Simulation summary

GaInSSe [#186] by vdW-DF -> wavenumber of the lowest-lying optical phonon at the Brillouin zone centre (negative if imaginary) 14.86 cm⁻¹
ordered Ta<sub>0.5</sub>Nb<sub>0.5</sub>As<sub>2</sub> [#8], +3% uniaxial strain along [001], other dimensions held by SCAN -> calculated bandgap 0.00 eV
TiLu<sub>2</sub>MgO<sub>6</sub> [#148] by DFT-LDA -> calculated smallest direct gap 3.324 eV
Pt<sub>2</sub>ZrS<sub>2</sub>Te<sub>4</sub> [#156], +1.5% biaxial strain in the (0001) plane by DFT-LDA -> mean atomic volume 22.7 A^3/atom